[r²SCAN+rVV10] H2O2 on C-type (bixbyite) Y2O3(111) after fluorination to 3.1 bridging F per square nanometre, molecular adsorption, coverage 0.52 nm⁻² (remark: at best metastable, as a reacted form is lower in r2SCAN+rVV10): shortest bond from adsorbate O to surface Y = 2.43 Å, shortest hydrogen bond (O-H···F, from the adsorbate's H to the acceptor) = 1.65 Å, largest change in O-H bond length on adsorption = 0.045 Å, largest change in O-O bond length on adsorption = 0.010 Å